DFT results

PbClI (C2/m) by DD-PBE0 => computed bandgap 3.70 eV